Cu on Si's site in 3C-SiC (space group F-43m) (3C polytype, charge +1, spin 1, about C3v symmetry, nucleus: Si with 4 C at 1.88 to 1.89 Å, 3.06 Å from the atom with the most spin, mean of 3 alike) was studied in r2SCAN on HSE06 geometries (remark: the isotropic part lacks core polarization), where its A_iso(²⁹Si) equals 8.12 MHz and its ²⁹Si anisotropic HFCC A_aniso (A∥ = A_iso + 2A_aniso) equals 0.21 MHz.

Within PBEsol on HSE06 geometries, Ga on Si's site next to interstitial Cr in diamond cubic Si (space group Fd-3m) (charge +1, spin 2, about Cs symmetry, nucleus: Si with 3 Si at 2.34 to 2.39 Å, 1 Ga at 2.45 Å and 1 Cr at 2.76 Å, 2.76 Å from the atom with the most spin) (remark: the isotropic part lacks core polarization) is found to have an A_iso(²⁹Si) of -1.49 MHz and a ²⁹Si anisotropic HFCC A_aniso (A∥ = A_iso + 2A_aniso) of -2.51 MHz.